According to r²SCAN, Zn4SeS3 in R3m has a mass density of 4.46 g/cm3, an energy above the convex hull of competing phases of 10 meV/atom and a cohesive energy of 3.10 eV atom⁻¹.